Calculated properties

[r²SCAN with HSE06 band edges] ferroelectric LiO3Ta in R3c, Br_O center (remark: the host's gap is unsure; this method missed its lab check): (+1/+3) thermodynamic transition level above the valence band edge = 1.37 eV, (+1/+3) thermodynamic transition level below the conduction band edge = 4.07 eV
[HSE06] B-Nb2O5, Ba_Nb center: highest stable charge state = 3 e, minimum stable charge state = -3 e
[rev-vdW-DF2] bare TiN(100), ordered monolayer of the carboxylic acid C13H23F3O2 (R-COOH → RCOO* + ½ H2, R = 12,12,12-trifluorododecyl), 3.2 molecules per nm², 2 per cell (remark: this kind of calculation missed its lab check; such tilts were far too large): average cant angle of the tails, measured from the surface normal = 55 deg
[r²SCAN] amorphous In-Zn oxide (In:Zn = 1:2), Zn atom (bonded to 4 O; 3.81 Å from the defect) at interstitial H (charge -1; as a hydroxyl; nearest metals In at 2.5 Å, In at 2.6 Å, In at 2.8 Å, In at 2.9 Å and In at 3.3 Å) (remark: such values missed their lab check; a learned potential made the glass; metals trap two of the electrons, and in HSE06 such forms are almost never as stable as charge +1; includes a lasting rearrangement of the glass): zinc-67 quadrupolar coupling C_Q = -22.4 MHz, EFG asymmetry parameter η = 0.68
[ωB97M-V/C-PCM//B3LYP-D4] aqueous cleavage of the Si-B bond of SiH2(OH)-BH3⁻ (a cluster model of boron-doped silicon) by acid hydrolysis with H3O⁺, microsolvated by 3 additional H2O, c(etchant) = 1 mol/L, direct path without an adduct (remark: this method missed its lab check; probably too high, as the hydronium must stay beside the bond): Gibbs free energy barrier at 25 °C (largest rise from the reactants or any preceding minimum) = 53.4 kJ/mol, log₁₀(k_TST/s⁻¹) per bond (25 °C, [etchant] = 1 M) = 3.4
[r²SCAN ΔSCF on r²SCAN+rVV10 geometries] AlN(0001), with three F for every four top Al atoms, surface N atom (bonded to Al, and to C of the adsorbate; 0.2 Å below the adsorbate-free surface's top heavy atom) beside reacted CF2 (split into C (on Al and N) and 2 × F (on Al)), coverage 1.00 per nm² (remark: its lab check passed, but had no case like this; the slab has an unscreened polarization field; the slab's own field lowers the top's lines by roughly 0.55 eV against the substrate's; other products may be lower): N 1s core-level binding energy (CLBE, from the surface's pre-adsorption vacuum level, aligned to one measured peak) = 406.15 eV, N 1s binding energy shift relative to the substrate peak = 2.82 eV, N 1s initial-state shift vs. the substrate line = 1.85 eV
[LDA on r²SCAN+rVV10 geometries] shorted FeCAP made of (001)-oriented Pca21 ZrO2 and W(110) electrodes, 8 cation planes thick, bcc W strained to fit the film, abrupt single-domain model, polarization counted from cubic fluorite, with 1 O added for each outermost cation at its top interface, polarized away from the top interface (remark: the same calculation in HSE06 missed its lab check): electron barrier height for polarization directed away from the interface = 1.58 eV, Φn (P pointing toward the interface) = 1.61 eV, p-type SBH (polarization away from the interface) = 2.23 eV, hole barrier height for polarization directed toward the interface = 2.20 eV
[HSE06-D3(BJ)//r²SCAN+rVV10 with a ωB97M-V cluster correction] α-quartz SiO2(10-10) surface with 7.6 vicinal Si-OH groups per nm², etch step (*O)2SiF2 + Cl2(g) → (*O)SiClF2 + *OCl (Cl2 breaking the Si-O back bond; once the site has reacted with 1 HF), A_cell = 1.31 nm² (remark: r2SCAN+rVV10 missed its lab check on barriers; a lower path may exist): energy barrier from the adsorbed reactants to the transition state = 3.74 eV, transition-state energy minus the sum of the isolated reactant energies = 3.42 eV, ΔE‡_rev = 1.28 eV, overall activation barrier ΔE‡ (largest uphill difference between any state and a subsequent one) = 3.74 eV
[r²SCAN on HSE06 geometries] HfZrO4 in Pc, La on Hf's site next to Ti on Hf's site, polar orthorhombic phase, Hf and Zr in alternate (001) planes, charge 0, spin 1/2, about C1 symmetry, nucleus: Zr with 7 O at 2.03 to 2.29 Å, 2.26 Å from the atom with the most spin (remark: a lower, rearranged state exists): spin-up minus spin-down electron count in the atom's Voronoi cell = -0.006 electrons
[PBEsol ΔSCF on r²SCAN+rVV10 geometries] bare (010) surface of NiSi (space group Pnma, b < a and b < c), surface Si atom (bonded to 4 Ni and Si, and to Cl of the adsorbate; level with the adsorbate-free surface's top heavy atom) beside intact adsorbed GeCl4, adsorption density 0.89 nm⁻² (remark: its lab check passed, but had no case like this; the thin slab distorts; the surface is metastable, as it has a lower form; partly dissociated, with a bond stretched by over 18%; at best metastable, as a reacted form is lower): Si 2p3/2 BE (vs. EF, one-point calibration to experiment) = 100.14 eV, Si 2p3/2 binding energy shift relative to the substrate peak = 0.37 eV
[r²SCAN with a full core hole] amorphous Ga-Zn oxide (Ga:Zn = 2:1), O atom (neighbours Ga at 1.76 Å (which has 4 O), Ga at 1.77 Å (4 O); 3.58 Å from the defect) at an O vacancy (charge +2; the missing O was bonded to 3 Ga and 1 Zn; nearest metals Ga at 2.4 Å, Ga at 2.4 Å, Ga at 2.5 Å, Zn at 2.7 Å and Zn at 3.0 Å), 1 eV broadening, energy scale calibrated to ZnO's measured peak (remark: such values missed their lab check; a learned potential made the glass; includes a lasting rearrangement of the glass): O K-edge XANES onset energy at σ = 0.25 Mb = 531.51 eV, center of mass of the O K-edge XAS spectrum between 528 and 548 eV = 538.56 eV, O K-edge XAS peak position (1st of 3 peaks) = 534.3 eV, O K-edge NEXAFS peak energy (2nd peak out of 3) = 538.4 eV, position of the 3rd of 3 oxygen K-edge X-ray absorption peaks = 546.1 eV
[r²SCAN] diamond-cubic Ge in Fd-3m, Sn on Ge's site next to interstitial Li, at the measured lattice, charge +1: 2-atom average of the Ge net atomic charge (Bader) at 2.2 Å from the defect center = -0.23 e, 4-atom average of the Ge net atomic charge (Bader) at 3.2 Å from the defect center = -0.06 e, 4-atom average of the Ge net atomic charge (Bader) at 3.6 Å from the defect center = -0.12 e, Ge Bader charge (one atom, 4.3 Å from the defect center) = -0.06 e, 3-atom average of the Ge net atomic charge (Bader) at 5.1 Å from the defect center = 0.01 e, Ge Bader charge (one atom, 5.9 Å from the defect center) = 0.03 e